Computed values

Calculations on a freestanding 3.1 nm (111) film of Cu (No. 225) (slab of 15 atomic layers, ordered H adlayer (9 atoms/nm²) on the top surface, 300 K, transport along [1-21]) with PBEsol on rescaled r²SCAN geometries (remark: not checked against measurements) yield a ballistic conductance per width of 36.0 G₀/nm, a ballistic conductance per cross-sectional area of 0.905 ×10¹⁵ S/m², a ratio to the bulk's ballistic conductance per area of 0.796, a ratio to the bulk's conductivity (at the same constant relaxation time) of 0.602 and a ratio to the clean film's ballistic conductance (along the same crystal direction) of 0.826.

Calculations on a Si dopant on an In site in cubic InP (No. 216) (charge +1, atom: In with 4 P at 2.55 to 2.63 Å, 4.1 Å from the defect) with r²SCAN yield a Bader charge of In (ground state) of 0.83 e and a change in the Bader charge of In (from the perfect crystal) of 0.01 e.

Calculations on an isolated pair of neutral Cd and Ir atoms (lowest electronic state found, head-on collision, by centre-of-mass energy) with scalar-relativistic CCSD(T) (remark: not checked against measurements) yield a distance of closest approach (at 300 eV) of 0.988 Å.

With HSE06 on r²SCAN geometries, we obtain for a Zn atom (bonded to 5 O; 3.67 Å from the defect) at an O vacancy holding one H (charge +1; as H on metal; the missing O was bonded to 2 In and 1 Ga; nearest metals In at 2.0 Å, In at 2.4 Å, Ga at 2.4 Å, Ga at 3.2 Å and Zn at 3.5 Å) in a-In–Ga–Zn–O with cation ratio In:Ga:Zn = 3:1:2 (remark: such values missed their lab check; a learned potential made the glass) a quadrupole coupling C_Q of ⁶⁷Zn of 29.1 MHz.

With rev-vdW-DF2, we obtain for a single In adatom on Si(111), with one H on each top Si atom (remark: the same calculation in r2SCAN+rVV10 missed its lab check on barriers; a lower site between the capping atoms may have been missed) a hopping diffusion barrier in the easiest direction of 0.077 eV.

With r²SCAN+rVV10, we obtain for a La dopant on an As site in monoclinic As2Se3 (No. 14) (site 4e (3 × Se, mean bond length 2.42 Å)) a Bader charge of the La atom (defect charge +2) of 1.82 e and a Bader charge of the La atom (defect charge 0) of 1.80 e.

With HSE, we obtain for a Pt dopant on a Ga site in ZnGaInO4 (No. 10) (Ga and Zn ordered in rows, charge 0, spin 1/2, about Cs symmetry, nucleus: Pt with 5 O at 2.02 to 2.18 Å, part of the defect and with the most spin) (remark: transition-metal guests' couplings missed their lab check; the orbital term is left out, and may be large) an axial ¹⁹⁵Pt hyperfine coupling b (A∥ = a + 2b) of 244 MHz.

Calculations on the gas-phase reaction BCl2(OEt) → BHCl2 + MeCHO with CCSD(T)//PBE0-D3(BJ) (remark: not checked against measurements) yield a reaction enthalpy at 298 K of 200.0 kJ/mol.

Calculations on the gas-phase dissociative ionization e⁻ + VO(OMe)3 → V(OMe)3⁺ + O + 2 e⁻ with PBE0-D3(BJ)//ωB97X-D3(BJ) (remark: not checked against measurements) yield a thermochemical threshold energy at 0 K of 12.48 eV.

With rev-vdW-DF2, we obtain for O_i (intralayer) in free-standing monolayer 2H-WSe2 a most stable charge with Fermi level in mid gap of 0.00 e.

Calculations on O vacancy with added N near the amorphous SiO2/amorphous InGaZnO4 interface (model 2) (at a depth of 1.2 Å in amorphous InGaZnO4 from interface 1) with HISS (remark: one site in one model; the defect moves or rebonds away from this site; a nearby site is lower; a lower structure may be missing; not checked against measurements) yield a passivation reaction energy (negative if exothermic) exchanging atoms with N2 molecules (Fermi level at mid-gap of amorphous InGaZnO4) of 3.09 eV and a passivation reaction energy (negative if exothermic) from NH3, releasing 3/2 H2 (Fermi level at mid-gap of amorphous InGaZnO4) of 4.31 eV.

Calculations on an O vacancy adjacent to a Zr dopant on a Si site in α-quartz SiO2 (No. 154) (charge +1, spin 1/2, about C1 symmetry, nucleus: Zr with 3 O at 1.89 Å, part of the defect, 3.03 Å from the atom with the most spin) with r²SCAN on HSE06 geometries (remark: this charge is never the stable one; the isotropic part lacks core polarization; in a test radical the isotropic part was over 25% off the all-electron value) yield an axial ⁹¹Zr hyperfine coupling b (A∥ = a + 2b) of -23.4 MHz.

Calculations on a single Rh adatom on Rh(111) with Cu in a quarter of its top layer with RPBE (remark: the same calculation in r2SCAN+rVV10 missed its lab check on metal adatoms; the added element's arrangement is assumed) yield an adsorption energy from the free atom (negative if bound) of -3.760 eV.

Calculations on the gas-phase ion-pair formation e⁻ + AlHMeCl → AlHMe⁺ + Cl⁻ + e⁻ with CCSD(T)//ωB97X-D3(BJ) (remark: not checked against measurements) yield a thermochemical threshold energy at 0 K of 8.28 eV.

Calculations on electron-impact polar dissociation of BaH gas to H⁻ + Ba⁺ with ωB97M-V//ωB97X-D3(BJ) (remark: not checked against measurements) yield a thermochemical threshold energy at 0 K of 6.48 eV.

With RPBE-D3//r²SCAN+rVV10, we obtain for H2S on amorphous Si2N2O with NH2, OH and NH surface densities of 1.7, 3.4 and 3.4 nm⁻² (adsorbed as the whole molecule, 0.85 per square nanometre) (remark: not checked against measurements; one small patch, and a learned potential made the glass; the surface is metastable, as it has a lower form) an adsorption energy (negative if bound) of -0.43 eV.

With ωB97X-D3(BJ), we obtain for gaseous TaCl5(NMe3)⁺ (doublet, in loosely held pieces, cation of: pentachloro(trimethylamine)tantalum) a shortest Ta-Cl distance of 2.244 Å and a Ta-N distance of 4.987 Å.

With optB88-vdW//PBE0-D3(BJ), we obtain for the gas-phase reaction Ni(EtCp)2 → Ni(EtCp)(CH3) + cyclo[C(CH2)CHCHCHCH] (remark: the same calculation in ωB97M-V missed its lab check on main-group barriers; the saddle lies below the separated products; a bond opens before this saddle, over an unknown barrier) an activation enthalpy at 298 K (one step) of 225.3 kJ/mol.

With r²SCAN, we obtain for an O atom (neighbours Ga at 1.90 Å (which has 3 O), In at 2.21 Å (5 O), In at 2.35 Å (6 O), In at 2.41 Å (6 O); 2.64 Å from the defect) at interstitial H (charge -1; as H on metal; nearest metals Ga at 1.6 Å, Ga at 2.1 Å, Zn at 2.9 Å, Ga at 3.2 Å and Ga at 3.2 Å) in a-In–Ga–Zn–O with cation ratio In:Ga:Zn = 2:1:2 (remark: such values missed their lab check; a learned potential made the glass; usually not the lowest form at this charge) a quadrupole coupling C_Q of ¹⁷O of -3.60 MHz and a field-gradient asymmetry η of 0.15.

Calculations on a ferroelectric o-phase (Pca21) ZrO2 (001) layer between two grounded W (110) contacts (film thickness 8 cation planes, BCC W electrodes strained to the film, sharp interfaces, single domain, cubic fluorite reference for P) with TASK on r²SCAN+rVV10 geometries (remark: the same calculation in r2SCAN+rVV10 missed its lab check; includes any change in the interface's bonding) yield a change in the electron barrier on polarization switching (pointing away from the electrode minus toward it) of -0.16 eV.

With r²SCAN+rVV10 on rescaled rev-vdW-DF2 geometries, we obtain for subsurface interstitial N under the Si-terminated tetragonal MoSi2(112) surface (the most weakly bound atom of an adsorbed layer of 4.8 N atoms/nm² (4 per cell), with the others left on the surface, most stable site 2.15 to 4.3 Å deep) (remark: the same calculation in rev-vdW-DF2 missed its lab check on pure metals) an energy relative to N on the surface of 3.10 eV.

With r²SCAN, we obtain for H at the coherent interface of Rh(111) with Ru(0001) (one solute atom per 0.75 nm², matched at 1:1 surface cells, rotated by 0°, Ru strained by -0.6% and -0.6%) (remark: not checked against measurements; an idealized interface, with no sites tried inside the Ru; the host has moments that may be an artifact; the conductor would break within itself first) a free-surface segregation energy from an interstitial site in bulk Rh (negative if bound) (solute on the Rh fracture surface) of -0.87 eV.

Calculations on a slab model of the tetragonal HfO2 (110) surface (P42/nmc, free-standing, 8 cation layers) (reference cell for hkl: 3.6 × 3.6 × 5.2 Å, adsorbate loading per face: 2 H2O per 26 Å²) with one-shot HSE06 on r²SCAN+rVV10 orbitals and geometries (remark: not checked against measurements; it may have no barrier to the lower form; sensitive to the arrangement of H; only metastable) yield a change in ionisation energy from the bare film (from the bulk band edge, mean of both faces) of -2.26 eV.

With r²SCAN, we obtain for a Ga atom (with a share of the trapped electrons; neighbours O at 2.01, 2.04, 2.05 and 2.13 Å; nearest metal Zn at 2.69 Å; 1.56 Å from the defect) at an O vacancy (charge 0; the missing O was bonded to 2 Ga and 1 Zn; nearest metals Zn at 1.5 Å, Ga at 1.6 Å, Ga at 2.3 Å, Ga at 2.5 Å and Ga at 3.4 Å) in a-In–Ga–Zn–O with cation ratio In:Ga:Zn = 2:1:1 (remark: such values missed their lab check; a learned potential made the glass) a quadrupole coupling C_Q of ⁷¹Ga of -11.9 MHz and a field-gradient asymmetry η of 0.52.